Crystal & Symmetry & Case & Functional & Remark & Result \\
\hline
BeZnSeTe & Pmm2, No. 25 & ε$_{biax}$ = -1% in the (010) plane & r²SCAN & - & calculated E$_g$^dir 1.822 eV \\
Sr$_3$Sb$_2$O$_8$ & R$\bar{3}$m, No. 166 & ε$_{biax}$ = -1% in the (0001) plane & evGW@r2SCAN & - & calculated E$_g$^dir 5.728 eV \\
Ge$_2$H$_2$Cl$_4$ & P2$_1$/c, No. 14 & - & HSE06+D3 & - & calculated E$_g$^dir 5.545 eV \\
InAlSbAs & Pmm2, No. 25 & - & LDA+SOC & doubtful: the gap is so narrow that the bands may be crossed or inverted & calculated E$_g$^dir 0.030 eV \\
lead titanate & Amm2, No. 38 & - & DD-r2SCANH & - & calculated E$_g$^dir 3.647 eV \\
As$_4$SO$_7$ & P$\bar{1}$, No. 2 & 3 GPa & sX-LDA & - & calculated E$_g$^dir 3.564 eV \\
CuAgGeS$_3$ & Cm, No. 8 & ε$_{biax}$ = -2.25% in the (001) plane & HSE & - & calculated E$_g$^dir 0.793 eV \\
C$_2$H$_6$Cl$_5$TaTe & Cmc2$_1$, No. 36 & +3.6% [010]/[001] shear strain & HSE06+D3 & - & calculated E$_g$^dir 2.803 eV; strain energy per atom 0.336 meV/atom; shear stress 0.175 GPa \\
Na2H4InO4Br & P4/nmm & - & r²SCAN & - & calculated E$_g$^dir 3.930 eV \\
MoW3Te8 & Imm2 & -1% biaxial strain in the (010) plane & rev-vdW-DF2 & - & calculated E$_g$^dir 0.912 eV \\
ScInS$_2$ & P6$_3$/mmc, No. 194 & ε$_{biax}$ = +0.5% in the (10$\bar{1}$0) plane & HSE & - & calculated E$_g$^dir 2.186 eV; harmonic mean of the directional hole effective masses 0.295 m0; strain energy per atom 0.397 meV/atom; avg. in-plane stress (+ = tension) 0.558 GPa \\
TlNbOBr4 & C2 & -0.8% biaxial strain in the (010) plane & SCAN & - & calculated E$_g$^dir 1.634 eV \\
K2TiBr4I2 & C2/m & at 6 GPa & GGA-PBEsol & - & calculated E$_g$^dir 0.909 eV \\
C3S2 & Cmce & - & r2SCAN+D3(BJ) & - & calculated E$_g$^dir 2.082 eV \\
C$_4$H$_{12}$F$_4$O$_2$Se$_2$Sn$_2$ & P$\bar{1}$, No. 2 & uniaxially strained by +2.4% along [100], zero transverse strain & rVV10 & - & calculated E$_g$^dir 3.682 eV \\
AsFCl₂ & Cm & 2 GPa & PBE0 & - & calculated E$_g$^dir 5.059 eV \\